| Crystal | Space group | System | Theory | Remark | Result |
|---|---|---|---|---|---|
| α-cristobalite SiO2(101) with 4.9 single silanols per nm² | - | band of the O-H stretch of weakly hydrogen-bonded OH bonded to Si (the lower in wavenumber of 2 such; one mode per cell) at the reacting site before the step O-H* + Hf(OEt)4 → O-Hf(OEt)3* + EtOH, 1.6 nm² cell | r2SCAN+rVV10 | - | mean bond length ⟨r⟩ of the stretching bonds 0.968 angstrom; Cartesian harmonic force constant k coupling the two atoms along their bond 47.1 eV/Å²; H···O hydrogen bond distance 2.30 angstrom |
| amorphous Ga2O3 | - | Ga atom (bonded to 4 O and 1 H; to 5 O without the defect; 1.98 Å from the defect) at an O vacancy holding two H (charge 0; as two H on metals; the missing O was bonded to 3 Ga; nearest metals Ga at 1.7 Å, Ga at 2.1 Å, Ga at 2.9 Å, Ga at 3.2 Å and Ga at 3.5 Å) | r²SCAN | such values missed their lab check; a learned potential made the glass | ⁷¹Ga quadrupole coupling constant (C_Q) 31.7 MHz; ηQ 0.33 |
| second intermediate in the aqueous cleavage of the Si-N bond of Si(NH₂)₂(OH)-NHSiH₃ (a cluster model of silicon nitride) by water | - | 1 further explicit water, in pure water, associative path; at this point: adduct | B3LYP-D4/C-PCM | - | length of the Si–N bond to the leaving group 1.967 angstrom |
| amorphous Ga-Zn-O with Ga:Zn = 1:2 | - | O atom (bonded to 4 Zn; 2.81 Å from the defect) at an O vacancy (charge 0; the missing O was bonded to 1 Ga and 3 Zn; nearest metals Zn at 1.4 Å, Ga at 1.7 Å, Zn at 1.9 Å, Zn at 2.4 Å and Zn at 3.4 Å) | LAK on r2SCAN geometries | such values missed their lab check; a learned potential made the glass | nuclear quadrupole coupling constant C_Q of ¹⁷O -1.60 MHz |
| (111) face of bare rhodium | - | ordered monolayer of the phosphonic acid C7H9O3P (R-PO(OH)2 → RPO3H* + ½ H2, R = benzyl), areal density 4.02 nm⁻², 2-molecule supercell | optB88-vdW on rev-vdW-DF2 geometries | not checked against measurements | grafting energy per molecule from the vapour onto the ungrafted surface (favourable when negative) -2.09 eV |
| NiO (bulk) | Fm-3m | etch reaction NiO(s) + 2 HCl(g) + 2 pyridine(g) → NiCl2(py)2(g) + H2O(g) (py = pyridine) | r2SCAN+rVV10 | a structure isn't fully relaxed; another spin state is close in energy | ΔE_overall per atom removed -1.62 eV |
| hydroxylated hexagonal La₂O₃(0001) with a surface OH concentration of 10.0 × 10¹⁴ cm⁻² | - | F atom (bonded to 3 La of the surface) of reacted F2 (split into 2 × F (on La)), θ = 0.83 nm⁻² | r2SCAN on r2SCAN+rVV10 geometries | one of several forms of this termination; the surface is metastable, as it has a lower form; other products may be lower; a little less sure, as it converged slowly | Bader charge of F with the core hole (hole charge included) -0.04 e; number of electrons gained by the adsorbate on core-hole formation from Bader analysis, which overestimates the charge transfer 0.21 |
| Ni(CH2CHCH2)2 adsorbed on Ni-terminated δ-Ni2Si(100) (axes b < a < c) precovered with 13.4 Si per nm² | - | 1.05 nm² cell | rev-vdW-DF2 | the surface itself rearranges | net QTAIM charge on the adsorbate -1.32 e; adsorption-induced work function shift Δφ -1.07 eV; largest harmonic frequency of the adsorbed species 3116 cm^-1 |
| TiAlN₂ | I4₁/amd | Crᵢ migration, ordered alloy | optB86b-vdW on r2SCAN geometries | not checked against measurements | diffusion barrier along [001] 0.43 eV; migration barrier in all three dimensions 0.67 eV; dissolution energy of Cr at the rate-limiting saddle point (reference: bulk chromium) 8.48 eV |
| H_i near the o-Hf₀.₅Zr₀.₅O₂(100)/a-Al₂O₃ interface | - | 3.5 Å deep in the amorphous Al₂O₃ measured from interface #1, number of bonds: 1 to O for charge +1 e, 2 to Al for charge -1 e | HSE | one site in one model; its depth differs with its charge | net spin moment, q = +1 0.00 μ_B; nearest-neighbour distance of the H atom (H–O), q = +1 0.970 angstrom; IAO charge on the hydrogen atom (q = +1) 0.38 e |
| tetragonal (P42/nmc) Hf0.75Zr0.25O2 with Gd on 12.5% of the cation sites and compensating vacancies on 3.12% of the O sites | - | stress-free, one quasi-random Hf21Zr7Gd4O62 cell | GGA-PBEsol | not checked against measurements; the cell is held, and may deform if free; nearer to cubic than to tetragonal | mean electronic dielectric constant 5.16 |
| p(2×2)-O/Ir(111) (0.25 ML, fcc hollow) | - | C atom (bonded to H, 2 C and Ir; C-C 1.43 to 1.51 Å, C-Ir 2.18 Å; one of 4 alike) of intact adsorbed (1,3-cyclohexadiene)(methylcyclopentadienyl)iridium, θ = 0.98 nm⁻² | r2SCAN+rVV10 | partly dissociated, with a bond stretched by over 18%; a bond of the surface opens | d_C-H 1.09 angstrom; vertical distance above the highest heavy atom of the adsorbate-free surface 2.3 angstrom |
| GeO₂ (amorphous) | - | one triplet O2 molecule, at one cell's bottleneck, in a ring of 7 Ge and 7 O atoms, centred 2.24 Å from the nearest atom of the undisturbed glass, closest contact O to O 2.53 Å | r2SCAN+rVV10 | a learned potential made the glass; the search can miss sites where the gas takes an electron or reacts | hop length d over the migration barrier 6.3 angstrom; largest net atomic displacement in the glass network on barrier crossing 0.5 angstrom; activation energy for that single hop out of the shallower well (coarser computational settings) 0.52 eV; single-jump Ea from the more stable side (coarser settings) 0.58 eV |
| tetragonal SrTiO₃(001) with a TiO₂ top layer, initially bare, after 14.9 HCl per nm² are adsorbed | - | surface unit cell of 1.21 nm² | r2SCAN+rVV10 | a rebuilt layer, which a real surface needn't reach | number of back bonds broken in the simulation cell 56 |
| unsupported (1̄11) nanosheet comprising 6 cationic layers of m-Hf₀.₅Zr₀.₅O₂ (P21/c) | - | Hf and Zr in alternate planes, with 2 H2O taken up on each face, doped with 1 Ge for Hf per 44 Å² cell, dopants in the outermost cation layer at the face with the higher vacuum level before doping | LDA on r2SCAN+rVV10 geometries | not checked against measurements; includes a lasting rearrangement of the host | reaction energy for Ge doping that consumes rutile GeO₂ and yields monoclinic HfO₂ 0.416 eV per Ge |
| Ni(CO)₃ adsorbate on Si-terminated NiSi₂(111) bearing 15.6 Ni atoms nm⁻² | - | 1.15 nm² surface supercell | RPBE//rev-vdW-DF2 | the same calculation in rev-vdW-DF2 missed its lab check on clean surfaces | E_form using solid Ni and CH₄, H₂O and H₂ gases as references 4.30 eV |